DFT results

With r2SCAN+D3(BJ), we obtain for Sb substituting for Si in SiS2 (P21/c) (1 in 12) a substitutional energy of 2.67 eV.

Calculations on Sn substituting for Co in TaCo2Al (Fm-3m) (1 in 16) with DFT (PBEsol) yield a N(E) within ~0.4 eV of E_F of 0.630 states/eV per atom, a spin polarization near the Fermi level of -25.50 %, a net spin magnetization integrated over the cell of 13.97 μ_B and a maximum local spin moment of 1.010 μ_B.

Calculations on a neutral Rb vacancy in RbGaPH (P3m1) (36-atom cell, from the pure elements) with SevenNet-l3i5 (machine-learned potential) yield a formation enthalpy of 1.18 eV.

Calculations on the SrPdF6(11-20) surface (R-3m) (10.9 Å thick film) with DFT (PBEsol) yield an ionisation energy of 8.38 eV.

With HSE06 hybrid DFT, we obtain for the (11-20) surface of KIrF6 (R-3m) (11.4 Å film) an ionisation energy of 8.50 eV.

With DFT-LDA, we obtain for the SrLa2SnO6(001) surface (P21/c) (12.0 Å thick film) (remark: doubtful: it includes the strain energy of another functional's geometry) a surface energy γ of 1.03 J/m².

With r2SCAN meta-GGA, we obtain for a (001) thin film of Sr3Rh4Zn2 (about 8 Å thick, orientation given in the ordered crystal's axes, with palladium in place of the outermost rhodium) an E_vac − E_F of 2.90 eV.

With BEEF-vdW, we obtain for Ba3Ca4 (I4/mmm) a N(E) within ~0.2 eV of E_F of 1.392 states/eV per atom.

Calculations on Si replacing Ga in Sc3GaN4 (C2/m) (1/4 substitution) with r2SCAN meta-GGA yield a cell parameter a of 10.32 Å, a unit-cell parameter b of 3.104 Å, a lattice parameter c of 5.461 Å, an average distance from the dopant site to its 6 nearest neighbors of 2.068 Å and a change in cell volume per atom of -1.109 %.

Calculations on the Ga2Al2N3P(11-20) surface (R3m) (6.5 Å thick film) with HISS yield a theoretical energy band gap of 2.42 eV.

Calculations on PtPbAsO6 (P312) with MS0 yield a N(E) within ~0.4 eV of E_F of 0.328 states/eV per atom.

With DFT (PBEsol), we obtain for a neutral vacancy on the Mn sublattice in TaMnFeSn (F-43m) (32 atoms/cell) (remark: doubtful: the moment doesn't fit the electron count, so bands are partly filled on this k-mesh) a theoretical energy gap between occupied and unoccupied states of 0.000 eV.

With mBEEF, we obtain for Sr3Sn2GeF18 (Immm) (remark: doubtful: it includes the strain energy of another functional's geometry) a mixing energy relative to SrSnF6 and SrGeF6 in the Fm-3m structure of 3.461 meV atom⁻¹.

With HSE06 hybrid DFT, we obtain for TaNbV2O10 (P1) a cell parameter a of 3.700 Å, a unit-cell parameter b of 7.489 Å and a lattice parameter c of 7.586 Å.

With optB86b-vdW, we obtain for the bct Sn(001) surface (I4/mmm) (6.7 Å thick film) (remark: doubtful) an E_vac − E_F of 4.10 eV. In the lab, Sn (phase not stated) shows a work function of 4.42 eV (polycrystal, less well substantiated, contact potential difference).

Calculations on the LaNb2Al4(100) surface (I4/mmm) (7.0 Å thick film) with HSE03 yield a theoretical energy band gap of 0.00 eV.

Calculations on P replacing S in Cd4HgSTe4 (R3m) (1/4 substitution) with HSE06 hybrid DFT yield a substitutional energy of 2.22 eV.

Calculations on Cr replacing vanadium in VPd2Cu (Fmmm) (1/8 substitution) with BEEF-vdW yield a N(E) within ~0.4 eV of E_F of 0.794 states/eV per atom, a spin polarization near the Fermi level of -1.24 %, a net spin magnetization integrated over the cell of 1.212 μ_B and a maximum local spin moment of 3.177 μ_B.

Calculations on VCr3Rh20 (Fmm2) with SevenNet-0 (machine-learned potential) yield a volume per atom of 14.0 Å^3/atom.

With DFT (PBEsol), we obtain for the Y5RhPd4(101) surface (P4/mmm) (6.8 Å thick film) an E_vac − E_F of 3.67 eV.

With SCAN+rVV10, we obtain for Hf3Zr2S9Se (P3m1) a theoretical largest energy gap near the Fermi level of 0.745 eV and a theoretical energy gap between occupied and unoccupied states of 0.745 eV.

Calculations on a neutral vacancy on the Sn sublattice (3-fold site) in Ca3Pd2Sn3 (P-1) (32 atoms/cell) with r2SCAN meta-GGA yield a N(E) within ~0.4 eV of E_F of 0.389 states/eV per atom.

With MS0, we obtain for a neutral Te-on-In antisite defect in a sheet of InSb2Te4 (supercell size: 28 atoms, reference: pure elements) (remark: doubtful: it includes the strain energy of another functional's geometry) a formation enthalpy of 1.02 eV.

With BEEF-vdW, we obtain for B4P2AsSb (Cm) a theoretical minimum direct band gap of 1.111 eV.

Calculations on Ir replacing Se (site 3 of 3) in ZrSe3 (P21/m) (1/24 substitution) with rVV10 yield a cell parameter a of 5.451 Å, a unit-cell parameter b of 3.790 Å, a lattice parameter c of 9.599 Å, an average distance from the dopant site to its 4 nearest neighbors of 2.814 Å and a change in cell volume per atom of -0.777 %.

With r2SCAN meta-GGA, we obtain for the BaIr2Sn2(100) surface (P4/nmm) (4.5 Å thick film) an average nearest-neighbor distance of 2.705 Å, a slab thickness d between the centres of the outermost atoms of 3.307 Å and a smallest interatomic separation of 2.528 Å.

With PET-OMat-S (machine-learned potential), we obtain for Ta5Nb2Ni6 (R-3m) a volume per atom of 14.5 Å^3/atom.

With HSE06 hybrid DFT, we obtain for wolframite-type MgWO4 a theoretical largest energy gap near the Fermi level of 4.774 eV and a theoretical energy gap between occupied and unoccupied states of 4.774 eV. Measurements on it find a band gap of 4.06 eV (wolframite, direct, optical absorption).

Calculations on a neutral vacancy on the Pb sublattice in a sheet of PbZnTe2 (36 atoms/cell) with r2SCAN meta-GGA yield an ionisation energy of 5.71 eV.

With TM, we obtain for CaSn2Bi2 (R-3m) a N(E) within ~0.2 eV of E_F of 0.105 states/eV per atom.

With r2SCAN meta-GGA, we obtain for P substituting for N (5-fold site) in Mg3BN3 (P63/mmc) (1 in 24) a cell parameter a of 3.577 Å, a lattice parameter c of 16.20 Å, an average distance from the dopant site to its 5 nearest neighbors of 2.319 Å and a change in cell volume per atom of 3.647 %.

Calculations on the In5Sn2(001) surface (C2/m) (14.7 Å thick film) with DFT (PBEsol) yield an average nearest-neighbor distance of 3.166 Å, a slab thickness d between the centres of the outermost atoms of 13.33 Å and a smallest interatomic separation of 3.132 Å.